monoclinic MgSeO3·2H2O(0 1 0) [P2_1/c], H (out of OH) termination above H, O (out of MgSeOH), O, O, MgSeH (out of MgSeOH), O, O (out of OH) and H, from the bulk band edges by r²SCAN -> electron affinity 1.96 eV
double perovskite Bi2NiMnO6(1 0 -1) [P2_1/c], half a plane of O termination above half a plane of O, O, Bi2NiMn, O, 2 O, 2 O and O, from the bulk band edges by HSE -> electron affinity 3.79 eV
orthorhombic Ga3Al2P3S3(0 1 0) [Pmm2], S termination above Al, from the bulk band edges by HSE -> electron affinity 4.40 eV
cubic Ni4TiGeO8(3 1 1) [F-43m], half a plane of Ni termination above 4 O and Ti, from the bulk band edges by r2SCAN+U -> electron affinity 2.79 eV
trigonal Sr3MgTa2O9(01-12) [P-3m1], half a plane of O termination above SrTaO, from the bulk band edges by HSE -> electron affinity 1.75 eV
rhombohedral Ge3(PO4)F3(11-20) [R3], F termination above Ge, from the bulk band edges by HSE -> electron affinity 2.44 eV
orthorhombic Sr2SnO4(0 0 1) [Cmce], half a plane of O termination above O, from the bulk band edges by r²SCAN -> electron affinity 2.68 eV
tetragonal BaZrO3(1 0 0) [I4/mcm], O termination above BaZrO, from the bulk band edges by HSE -> electron affinity 2.26 eV
tetragonal BiOS(1 1 2) [I4/mmm], Bi termination above S, from the bulk band edges by r2SCAN+rVV10 -> electron affinity 3.98 eV
orthorhombic Bi2TiO5(1 0 0) [Cmc2_1], O termination above Bi, O and TiO, from the bulk band edges by HSE -> electron affinity 4.14 eV
trigonal CaIr2P2(10-10) [P3_221], half a plane of P termination above P and Ir, from the bulk band edges by HSE -> electron affinity 4.39 eV
orthorhombic Na3NiH5(1 1 1) [Cmcm], Na termination above Na, from the bulk band edges by HSE -> electron affinity 1.14 eV
tetragonal Ag2ZnGeTe4(1 1 2) [I-4], half a plane of Te termination above 2 Te and Ag2ZnGe, from the bulk band edges by r2SCAN+rVV10 -> electron affinity 4.86 eV
MgSn5Te6 [C2/m], (010) surface, ending in Sn2Te2 over MgSnTe2, from the bulk band edges by r2SCAN+rVV10 -> electron affinity 4.25 eV
tetragonal LiGdCl4(1 1 2) [I4_1/a], Cl termination above 2 Cl, from the bulk band edges by r²SCAN -> electron affinity 4.54 eV
Ba2SnTe2S2 [P21/m], (10-1) surface, ending in Ba over Te, from the bulk band edges by r2SCAN+rVV10 -> electron affinity 3.27 eV